Calculated properties

Ti3Pd2Al2 [#166], neutral Ti monovacancy (next to 6 Al, 6 Pd and 2 Ti), vs. pure elements, 28 atoms/cell / r2SCAN meta-GGA / defect formation energy: 1.6 eV
YFe2GeP [#107], neutral Ge on the P site, vs. pure elements, 25 atoms/cell / SCAN+rVV10 (remark: doubtful: it includes the strain energy of another functional's geometry) / defect formation energy: 1.4 eV
YRhAu2 [#139], neutral Y on the Au site, vs. pure elements, 36 atoms/cell / PET-OMat-S (machine-learned potential) / defect formation energy: -0.1 eV
Ru2Cl5I [Amm2], neutral Ru vacancy, 32-atom cell, from the pure elements / HSE06+D3(BJ) (remark: doubtful: it includes the strain energy of another functional's geometry) / defect formation energy: 3.6 eV
Ti5Ge2Sb [I4/mcm], neutral Sb vacancy, 32-atom cell, from the pure elements / PET-MAD-S 1.6 (machine-learned potential) / defect formation energy: 4.7 eV
In5Al3As8 [Pm], neutral In vacancy (site 2 of 5), 32-atom cell, from the pure elements / r2SCAN+D3(BJ) (remark: doubtful: it includes the strain energy of another functional's geometry) / defect formation energy: 3.8 eV
Ti2FeRh5B2 [P4/mbm], neutral B-on-Fe antisite, 40-atom cell, from the pure elements / r2SCAN+rVV10 (remark: doubtful: it includes the strain energy of another functional's geometry) / defect formation energy: 0.1 eV
HgZn3S3Te [Cm], neutral Hg vacancy, 32-atom cell, from the pure elements / MACE-MPA-0 (machine-learned potential) / defect formation energy: 0.1 eV
Sr8In2P [#2], neutral Sr monovacancy (8-fold site), vs. pure elements, 33 atoms/cell / r2SCAN+SOC (remark: doubtful: it includes the strain energy of another functional's geometry) / defect formation energy: 1.2 eV
Fe4CoAl5 [#123], neutral Al monovacancy (site 2 of 3), vs. pure elements, 40 atoms/cell / DFT (PBEsol) / defect formation energy: 3.6 eV
MoV3Se8 [#6], neutral vanadium monovacancy (site 1 of 3), vs. pure elements, 24 atoms/cell / DFT-LDA (remark: doubtful: it includes the strain energy of another functional's geometry) / defect formation energy: 3.8 eV
Mg2FeTaO6 [R3], neutral Ta-on-Fe antisite, 40-atom cell, from the pure elements / DFT (PBEsol) (remark: not the ground state) / defect formation energy: -4.2 eV
Ti4NiAgAl6 [Imm2], neutral Ni-on-Al antisite (site 4 of 6), 24-atom cell, from the pure elements / HSE06 hybrid DFT (remark: doubtful: it includes the strain energy of another functional's geometry) / defect formation energy: 0.5 eV
TaCoAl5 [P4/mmm], neutral Ta vacancy, 28-atom cell, from the pure elements / PET-OMat-S (machine-learned potential) / defect formation energy: 0.2 eV
VWIr2 [#123], neutral Ir on the vanadium site, vs. pure elements, 32 atoms/cell / r2SCAN meta-GGA / defect formation energy: 0.4 eV
RuIrCu2Al8 [C222], neutral Cu vacancy (next to 8 Al and 2 Ru), 36-atom cell, from the pure elements / rev-vdW-DF2 (remark: doubtful: it includes the strain energy of another functional's geometry) / defect formation energy: 1.0 eV